| formula | symmetry | system | theory | work function [eV] |
|---|---|---|---|---|
| Fe4Co(001) slab | #139 | 21.1 Å slab | DFT (LDA) | 4.35 |